Calculated properties

* (11-20) Zn4CdSe3Te2 surface (No. 160), film 6.2 angstroms in thickness: DFT (PBEsol) ionization potential 5.5 eV
* (1 1 1) antifluorite Li2Se surface (No. 225), film 10.3 angstroms in thickness: PBE0@PBE ionization potential 5.6 eV
* Sn2HfS6, 2D form: HSEsol ionization potential 7.3 eV
* (0001) AlGaO3 surface (No. 148), film 13.4 angstroms in thickness: DFT (PBE) ionization potential 6.5 eV
* CaPbTe2 (R-3m), (11-20) surface, 6.8 Å film: DFT (PBEsol) ionization potential 4.2 eV
* (0 0 1) SrTe2 surface (No. 205), film 4.0 angstroms in thickness: HSE06@PBE ionization potential 5.0 eV
* (0 1 0) NbTaO5 surface (No. 11), film 3.8 angstroms in thickness: r2SCAN+D3(BJ)-ATM ionization potential 7.1 eV
* chalcopyrite CdGeAs2 (I-42d), (110) surface, 6.3 Å film: PBEsol+D3(BJ) ionization potential 5.1 eV
* (11-20) Al4PAs2Sb surface (No. 160), film 8.2 angstroms in thickness: revTPSS ionization potential 5.2 eV
* Ag3AuS2 (R32), (0001) surface, 11.0 Å film: DFT (PBEsol) ionization potential 5.6 eV
* Si2CGe (Pmn21), (100) surface, 6.9 Å film: WC ionization potential 4.8 eV
* (11-20) Ca2NH surface (No. 164), film 10.4 angstroms in thickness: DFT (PBEsol) ionization potential 2.5 eV